DFT results

Hf₀.₇₅Zr₀.₂₅O₂ in the monoclinic P21/c phase (fully relaxed, single Hf₂₄Zr₈O₆₄ SQS) was studied in r²SCAN+rVV10, where its effective coordination number of Hf equals 6.7, its mean bond distance of Hf to its bonded neighbours equals 2.127 Å, its effective coordination number of Zr equals 6.7, its mean bond distance of Zr to its bonded neighbours equals 2.138 Å, its effective coordination number of O equals 3.4 and its mean bond distance of O to its bonded neighbours equals 2.131 Å.

Within optB88-vdW//rev-vdW-DF2, the net deposition reaction Mo(C₆H₆)₂ (g) + 2 SiH₃N(CH₃)₂ (g) -> MoSi₂ (s) + 2 C₆H₆ (g) + 2 CH₃NCH₂ (g) + 4 H₂ (g) (remark: this method missed its lab check, putting depositions too far uphill) is found to have a reaction energy from total electronic energies of -0.03 eV, a Gibbs free energy change at 200 °C for gaseous reactants and products each at 1 bar of -3.49 eV, a Gibbs free energy change at 300 °C for gaseous reactants and products each at 1 bar of -4.11 eV and a Gibbs free energy change at 400 °C for gaseous reactants and products each at 1 bar of -4.74 eV.

the reaction cyclo[C(CC)CCC(CH2)CHCH]* + O* → cyclo[C(CC)CCC(CH)CHCH]* + OH* on Ru(10-15) was studied in optB88-vdW//rev-vdW-DF2 (remark: the same calculation in rev-vdW-DF2 missed its lab check), where its E_act vs. separately adsorbed reactants equals 2.15 eV.

gaseous ScCl2(OiPr) (name: dichloro(isopropoxo)scandium) was studied in ωB97X-D3(BJ), where its zero-point vibrational energy (ZPVE) equals 2.752 eV.

the gas-phase ligand exchange Al(CH3CH(CH3)O)(CH3)2 + SiH3N(CH3)2 → Al(N(CH3)2)(CH3)2 + SiH3OCH(CH3)2 was studied in CCSD(T)//ωB97X-D3(BJ) (remark: not checked against measurements), where its reaction enthalpy ΔHr (298 K) equals 4.2 kJ/mol.

electron-impact ion-pair formation from gas-phase TeHF giving TeF⁺ and H⁻ was studied in r²SCAN-D4//ωB97X-D3(BJ) (remark: not checked against measurements), where its thermochemical reaction threshold ΔE(0 K) equals 11.01 eV.

wurtzite AlN with Lu on 4.17% of the cation sites (stress-free, one quasi-random Al46Lu2N48 cell, lowest unconstrained path found for polarization reversal in 48 formula units) was studied in HSE06 on r²SCAN+rVV10 geometries, where its computed band-gap energy (at the transition state) equals 4.90 eV.

Within LC-ωPBE-D3(BJ)/SMD//B3LYP-D4, the scission by aqueous OH⁻ of the Hf–N bond in a Hf(OH)₃-NH₂ cluster modeling the oxidized surface of hafnium nitride (1 M etchant, +3 explicit H2O, hydrolytic cleavage) (remark: this method missed its lab check; the change with temperature is unreliable; the metal has fewer neighbors than in many solids, so may react far more easily than its film; the metal may hold too few waters; ωB97M-V's barriers on metals are below measured ones) is found to have a lg(k/s⁻¹) per bond from Eyring theory at 80 °C and c(etchant) = 1 mol/L of 5.4.

Within r²SCAN+rVV10//rev-vdW-DF2, HCOO/Cu(111) (0.9 nm² surface supercell) is found to have an average formation energy ΔE_form per adsorbed species at 1.1 adsorbates/nm², with gaseous H₂O, CH₄ and H₂ as references of 1.38 eV, an average formation energy ΔE_form per adsorbed species at 2.2 adsorbates/nm², with gaseous H₂O, CH₄ and H₂ as references of 1.35 eV, an average formation energy ΔE_form per adsorbed species at 3.3 adsorbates/nm², with gaseous H₂O, CH₄ and H₂ as references of 1.34 eV, an average formation energy ΔE_form per adsorbed species at 4.4 adsorbates/nm², with gaseous H₂O, CH₄ and H₂ as references of 1.37 eV, an average formation energy ΔE_form per adsorbed species at 5.5 adsorbates/nm², with gaseous H₂O, CH₄ and H₂ as references of 1.36 eV and an average formation energy ΔE_form per adsorbed species at 6.7 adsorbates/nm², with gaseous H₂O, CH₄ and H₂ as references of 1.39 eV.

Within r²SCAN-D4//PBE0-D3(BJ), the gas-phase reaction SiFI3 → SiFI2 + I is found to have a heat of reaction, ΔH, at 298 K of 273.1 kJ/mol.

the aqueous cleavage of the Si-Si bond of SiH3-SiH3 (a cluster model of silicon) by two HF (direct mechanism with no adduct intermediate, 3 additional explicit waters, preformed etchant complex at 1 mol/L) was studied in ωB97M-V/SMD//B3LYP-D4 (remark: this method missed its lab check), where its Gibbs free energy barrier at 25 °C (largest rise from the reactants or any preceding minimum) equals 118.2 kJ/mol and its log10 of the per-bond transition state theory rate in s⁻¹ at 25 °C with 1 M preformed etchant complex equals -7.9.

Within B2GP-PLYP-D3(BJ)//ωB97X-D3(BJ), the gas-phase dissociation BBr3(PMe3) → BBr2(PMe3) + Br (remark: not checked against measurements) is found to have a bond cleavage energy at 0 K of 3.92 eV.

TaH adsorbed on N-terminated ε-TaN(10-11) was studied in rev-vdW-DF2, where its shortest interfacial Ta–N bond, adsorbate Ta to surface N equals 1.97 Å, its nearest-neighbour distance from adsorbate Ta to surface Ta equals 2.77 Å, its shortest interfacial H–Ta bond, adsorbate H to surface Ta equals 1.93 Å and its Ta-H bond length of the adsorbed species equals 1.91 Å.

gaseous HfCp2H2⁺ (doublet, rearranged, cation of: bis(cyclopentadienyl)dihydridohafnium) was studied in ωB97X-D3(BJ), where its Hf partial atomic charge (Hirshfeld) equals 0.57 e and its Hf Hirshfeld spin population equals 0.65.

Within r2SCAN meta-GGA, an O atom (bonded to 1 Ga and 2 Zn; 3.29 Å from the defect) at an O vacancy holding two H (charge 0; as two H on metals; the missing O was bonded to 1 Ga and 2 Zn; nearest metals Zn at 1.7 Å, Ga at 2.2 Å, Zn at 2.6 Å, Zn at 3.3 Å and Ga at 3.7 Å) in low-density a-InGaZnO₄ model with ρ = 5.53 g·cm⁻³ (remark: such values missed their lab check; a learned potential made the glass; includes a lasting rearrangement of the glass) is found to have a C_Q(¹⁷O) of 5.80 MHz and an electric field gradient asymmetry parameter of 0.40.

Within GGA-PBEsol, the solute Cu on the (110) surface of Mo (space group Im3̄m, No. 229) (unreconstructed vicinal (5 4 1̄) surface, steps along [11̄1], terrace width 11.5 Å, one Cu per 8.1 Å of step length, Cu substituting for a surface-layer Mo atom in the middle of the terrace) (remark: converged only to about 0.04 eV) is found to have a work function change relative to the clean surface of -0.01 eV.